DFT results

## hydroxylated α-cristobalite SiO$_2$(101) (single silanols, 4.9 OH/nm²), band of the Si-O stretch of OH bonded to In and Si (one mode per cell) at the reacting site after the step In-O-H* + HfCl4 → In-O-HfCl3* + HCl (earlier: InMe3 binds at O-H and loses Me as CH4, then H2O replaces the grafted group's Me with OH, releasing CH4 (twice)), 1.6 nm² supercell
PBEsol results
remark: such values missed their lab check in r2SCAN+rVV10; another conformer than in r2SCAN+rVV10; the product may have lower forms
ν̃_harm: 834 cm^-1

## amorphous HfO2 with 6.7 OH per nm², band of the bend of OH bonded to Hf (one mode per cell) at the reacting site before the step O-H* + HfCl4 → O-HfCl3* + HCl, 1.2 nm² cell
r2SCAN+rVV10 results
remark: such values missed their lab check in r2SCAN+rVV10; one small patch, and a learned potential made the glass
ν̃_harm: 822 cm^-1
harmonic freq. (deuterated, H → D): 611 cm^-1

## a-InGaZnO$_4$ with 6.9 surface OH sites per nm², band of the antisymmetric C-H stretch of CH3 bonded to Si (the lower in wavenumber of 2 such; one mode per cell) at the reacting site after the step O-H* + O-SiMe2(NMe2)* → (O)2SiMe2* + HNMe2 (earlier: SiMe2(NMe2)2 binds at O-H and loses NMe2 as HNMe2), 1.2 nm² supercell
r2SCAN+rVV10 results
remark: such values missed their lab check in r2SCAN+rVV10; one small patch, and a learned potential made the glass; the product may have lower forms
ν̃_harm: 3058 cm^-1
anharmonic frequency (Morse estimate): 2929 cm^-1
harmonic freq. (deuterated, H → D): 2263 cm^-1

## Si(100)-(2×1)-H phase with all dimers doubly occupied as H–Si–Si–H, loss peak (mostly the Si-H stretch of SiH bonded to three Si) in the infrared difference spectrum (after less before, reacting groups only, field normal to the surface, 20 cm-1 line width) of the step Si-H* + Mo(NtBu)2(NMe2)2 → Si-Mo(NtBu)2(NMe2)* + HNMe2, 1.2 nm² supercell
r2SCAN+rVV10 results
remark: the product may have lower forms
ν̃_harm: 2160 cm^-1